{"compound": "VMoN2", "space_group": "P-6m2, no. 187", "system": "in the unit cell of NbMoN2", "method": "GGA-PBEsol", "mean distance to the nearest neighbour [Å]": 2.164, "mean distance from the V site to its 6 nearest neighbours [Å]": 2.159}
{"compound": "ordered Ge1.5Si1.5N4", "space_group": "Cc, no. 9", "system": "(100) plane strained biaxially by -1.5%", "method": "GGA-PBEsol", "lattice constant a [Å]": 8.109, "lattice constant b [Å]": 13.62, "lattice constant c [Å]": 5.689, "density [g/cm³]": 4.377, "mean distance to the nearest neighbour [Å]": 1.759, "shortest distance from N to its first shell of neighbours [Å]": 1.727}
{"compound": "GeSi2O6", "space_group": "C2, no. 5", "system": "(100) plane strained biaxially by +0.8%", "method": "GGA-PBEsol", "energy relative to the unstrained cell [meV/atom]": 0.196, "mean in-plane stress, positive in tension [GPa]": 0.647}
{"compound": "3C-SiC", "space_group": "F-43m", "system": "+1% uniaxial strain along [110]", "method": "GW (G₀W₀@PBE)", "theoretical band gap [eV]": 2.13, "experiment": "unstrained SiC (β (cubic, diamond-type), F-43m): band gap = 2.2 eV"}